Q: What does r²SCAN give for Cu3Ag7 (Cm)?
A: The Cu 3d orbital occupancy per atom is 9.8, the Cu 3d-band center vs. E_F (occupied states) is -2.65 eV, the Ag 4d orbital occupancy per atom is 9.9 and the Ag 4d-band center vs. E_F (occupied states) is -4.88 eV.

Task: estimate the r2SCAN+rVV10 result for C4H14F4N2Si (P21/c).
Answer: C 2p orbital occupancy per atom 3.2, barycentre of the filled part of the C 2p band referenced to the valence band edge E_v -2.61 eV, F 2p orbital occupancy per atom 5.7 and barycentre of the filled part of the F 2p band referenced to the valence band edge E_v -2.16 eV

Task: estimate the r2SCAN+U shifted to the HSE06 gap result for K4FeO4 (P-1).
Answer: refractive index at 589 nm at 38° to the c axis 1.71, principal refractive index at 589 nm (35° from a) 1.92 and index of refraction at 55° to the b-axis for a wavelength of 589 nm 1.92

Task: estimate the r²SCAN result for Ba2Au3Sn (Pmm2).
Answer: formation enthalpy -0.77 eV/atom

Task: estimate the r²SCAN result for Ba2InSn3 (Cm).
Answer: shear modulus 23.0 GPa, E-modulus 56.8 GPa, Poisson ratio (ν) 0.23, D_calc 5.77 g cm⁻³, bulk modulus 34.5 GPa and A_U 1.4

Q: What does r2SCAN+rVV10 give for Ag2BeSiTe4 (I-4)?
A: The second-order elastic constant C16 is -0.2 GPa.

Q: What does r²SCAN give for Hf6PtBi2 (P-62m)?
A: The Hf 5d orbital occupancy per atom is 3.1, the Hf 5d-band center vs. E_F (occupied states) is -2.07 eV, the Pt 5d orbital occupancy per atom is 8.7, the Pt 5d-band center vs. E_F (occupied states) is -4.70 eV, the Bi 6s orbital occupancy per atom is 1.5 and the Bi 6s-band center vs. E_F (occupied states) is -12.16 eV.

Q: What does r2SCAN+U give for CsK2Mn3(P2O7)2Cl (P2/c)?
A: The ⟨V_Bader⟩(Cs) is 36.4 Å³, the ⟨V_Bader⟩(K) is 19.2 Å³, the ⟨V_Bader⟩(Mn) is 11.4 Å³, the ⟨V_Bader⟩(P) is 2.9 Å³, the ⟨V_Bader⟩(O) is 16.4 Å³ and the ⟨V_Bader⟩(Cl) is 32.6 Å³.

Q: What does r²SCAN give for Y2MgCo2 (P4/mbm)?
A: The Y 4d orbital occupancy per atom is 2.4, the Y 4d-band center vs. E_F (occupied states) is -1.77 eV, the Co 3d orbital occupancy per atom is 7.9 and the Co 3d-band center vs. E_F (occupied states) is -2.00 eV.

Task: estimate the r²SCAN result for Ba3(BO3)P (P63/mmc).
Answer: shear modulus 29.9 GPa, E-modulus 74.7 GPa, Poisson ratio (ν) 0.25, D_calc 4.65 g cm⁻³, bulk modulus 46.2 GPa and A_U 0.50

Task: estimate the r²SCAN result for GdSc(BO3)2 (R-3).
Answer: site-projected magnetic moment of Gd 6.88 Bohr magnetons

Q: What does r²SCAN give for RbClF4 (C2/c)?
A: The energy separation ΔE to the next valence band is 0.00 eV.

Q: What does r2SCAN+rVV10 give for SrAuSbSe3 (P21/m)?
A: The ⟨V_Bader⟩(Sr) is 18.5 Å³, the ⟨V_Bader⟩(Au) is 23.5 Å³, the ⟨V_Bader⟩(Sb) is 22.4 Å³ and the ⟨V_Bader⟩(Se) is 29.3 Å³.

Task: estimate the r2SCAN+rVV10 result for TaVTe3 (C2/m).
Answer: second-order elastic constant C11 38.9 GPa, second-order elastic constant C12 18.0 GPa, second-order elastic constant C13 10.7 GPa, second-order elastic constant C22 76.6 GPa, second-order elastic constant C23 10.2 GPa and second-order elastic constant C33 154 GPa

Q: What does r²SCAN give for PdAu3Zn6 (P21/m)?
A: The worst-axis resistivity scaling figure of merit ρ_0 × λ is 16.6 ×10⁻¹⁶ Ω m².

Q: What does r²SCAN give for Pd2Te3 (R-3)?
A: The second-order elastic constant C11 is 107 GPa, the second-order elastic constant C12 is 56.9 GPa, the second-order elastic constant C13 is 39.7 GPa, the second-order elastic constant C33 is 63.2 GPa, the second-order elastic constant C44 is 19.0 GPa and the second-order elastic constant C14 is 0.0 GPa.